Computed values

| Formula | Symmetry | Functional | Mean Bader effective charge QB of Ca [e] | Mean Bader effective charge QB of Pd [e] |
|---|---|---|---|---|
| CaPd12 | P6/mmm | r²SCAN | 1.45 | -0.12 |